Simulation summary

layer of F adatoms on Si-terminated Mo3Si(110), F at a coverage of 10.3 × 10¹⁸ atoms m⁻²
functional: BEEF-vdW on rescaled rev-vdW-DF2 geometries
remark: the same calculation in rev-vdW-DF2 missed its lab check on pure metals; metastable, as a structure with another adatom moved lies lower
mean adsorption energy per F atom (F taken from gaseous HF minus ½ H2, negative if exothermic): -0.93 eV

a layer of atomic F on the Cu(100) surface, 5.1 F atoms/nm²
functional: r²SCAN+rVV10 on rescaled rev-vdW-DF2 geometries
remark: the same calculation in rev-vdW-DF2 missed its lab check on pure metals
mean adsorption energy per F atom (F taken from gaseous HF minus ½ H2, negative if exothermic): -0.57 eV

atomic F adlayer on the Ni/Si-terminated NiSi(010) surface, b shortest, c longest axis, F at 5.2 atoms/nm²
functional: r²SCAN+rVV10 on rescaled rev-vdW-DF2 geometries
remark: the same calculation in rev-vdW-DF2 missed its lab check on pure metals
mean adsorption energy per F atom (F taken from gaseous HF minus ½ H2, negative if exothermic): -1.77 eV